MGGAC gives rhombohedral Sc5P4Sb (space group R-3m) (fixed Y5P4Sb cell) a calculated energy band gap of 0.00 eV.
HSE12s gives rhombohedral Pt3Mn4 (space group R3) (pressurized to 10 GPa) (remark: not the ground state) a calculated energy band gap of 0.00 eV.
HSE06 hybrid DFT predicts that tetragonal Rh4Ir2In2BC (space group I4/mmm) (fixed Rh4Ni2In2BC cell) has a calculated energy band gap of 0.00 eV.
HSE03 gives triclinic C4N5Se3 (space group P-1) (+1% equibiaxial strain in (001)) a calculated energy band gap of 0.00 eV.
SCAN gives hexagonal CoTiAl6 (space group P-6m2) (fixed CoCuAl6 cell) a calculated energy band gap of 0.00 eV.
rev-vdW-DF2 predicts that orthorhombic silicon diselenide (space group Ibam) (+1.5% equibiaxial strain in (001)) has a calculated energy band gap of 1.51 eV. Experiment gives unstrained SiSe2 (phase not stated) a band gap of 2.4 eV.
vdW-DF-cx gives triclinic C6H12N2O8 (space group P-1) (pressurized to 6 GPa) a calculated energy band gap of 3.51 eV.
HSE06 hybrid DFT predicts that trigonal Cu6Hf2TaAs6 (space group P-31m) (+3% equibiaxial strain in (11-20)) has a calculated energy band gap of 0.00 eV.
HSE06 hybrid DFT predicts that cubic InAlTe3 (space group Pm-3m) has a calculated energy band gap of 0.00 eV.
r2SCAN meta-GGA predicts that 4H-zinc(II) sulfide has a calculated energy band gap of 2.76 eV. Experiment gives it a band gap of 3.85 eV (4H).
LAK gives Zr3AlC (space group Pm-3m) (+1% biaxial strain in the (001) plane) a calculated energy band gap of 0.00 eV.
HSE12 gives tetragonal indium bismuthide (InBi) (space group P4/nmm) (+1.6% equibiaxial strain in (110)) a calculated energy band gap of 0.00 eV.
CAM-B3LYP predicts that BTe (space group Fmm2) has a calculated energy band gap of 4.66 eV.
mBEEF predicts that rhombohedral Rh3Te2 (space group R32) has a calculated energy band gap of 0.00 eV.
HSE06 hybrid DFT gives cubic Pt7Cu (space group Fm-3m) a calculated energy band gap of 0.00 eV.
evGW@r²SCAN predicts that monoclinic Ag2ScAlS2Te2 (space group C2) has a calculated energy band gap of 2.48 eV.